Calculated properties

Ti2SiAsTe2 in P-4m2, two-dimensional crystal, layer count 2 by r2SCAN+D3(BJ) → N(E) within ~0.2 eV of E_F 0.325 states/eV per atom
PtSeTe in P2_1/m, (010) slab, film 9.8 angstroms in thickness by HSE → N(E) within ~0.2 eV of E_F 0.246 states/eV per atom
TiMo2 in I4/mmm, (110) surface, 6.6 Å film by GGA-PBEsol → N(E) within ~0.2 eV of E_F 1.187 states/eV per atom
SnGeSe3 in P-31m by HSE → N(E) within ~0.2 eV of E_F 0.319 states/eV per atom